Bi substituting for Sn in Ti5Sn3 in P63/mcm (1 in 12) was studied in r²SCAN, where its density of states within about 0.4 eV of the Fermi level equals 0.855 states/eV per atom.
Within r²SCAN, the neutral point defect Rh_Pd (site 3 of 7) in RhPd14Ag in Amm2 (vs. pure elements, 48 atoms/cell) is found to have a formation energy of 0.2 eV.
Rh2Zn4GeSi in P-6m2 was studied in r²SCAN, where its theoretical band gap equals 0.0 eV.
Mo5Se8Te2 in Cm was studied in r²SCAN (remark: doubtful: it includes the strain energy of another functional's geometry), where its formation energy equals -0.6 eV/atom.
Within PET-OMat-S+D3(BJ) (machine-learned potential), InGaAl6P4As4 in Imm2 is found to have a formation energy of -0.4 eV/atom.
Within HSE06, the Zr3CoBi(010) surface in P21/m (thickness t = 7.9 Å) is found to have a work function of 3.6 eV.
The neutral point defect V_Ge (site 5 of 6) in Ge5Si2 in Imm2 (28-atom supercell, Ge-rich conditions) was studied in PET-MAD-S 1.6 (machine-learned potential), where its formation energy equals 2.8 eV.
Within r²SCAN, the orthorhombic KCNS(010) surface (thickness t = 9.9 Å) is found to have an ionization energy of 6.2 eV.
The point defect Pb_Al (14-fold site) in LaCr4Al8 in C2/m (site fraction 1/16) was studied in PBEsol+DMFT, where its largest lasting moment of a d shell in the paramagnet equals 1.047 μB and its largest instantaneous moment of a d shell equals 2.279 μB.
P substituting for N (next to 3 Ga and 3 Sc) in Sc3InGa2N6 in Pm (1 in 12) was studied in r²SCAN, where its lattice constant a equals 4.750 Å, its lattice constant b equals 4.499 Å, its lattice constant c equals 7.043 Å, its mean distance from the doped site to its 6 nearest neighbours equals 2.453 Å and its change in volume per atom equals 7.394 %.
The neutral point defect V_Cs (6-fold site) in Cs3NaMo2O8 in P-3m1 (cell size N_atoms = 28) was studied in r²SCAN, where its mean outward shift of the defect site's first shell of neighbours equals 0.141 Å and its largest shift of a host atom equals 0.170 Å.
Ti6Ta2Mo in P-3 was studied in PBEsol, where its volume equals 17 Å³/atom.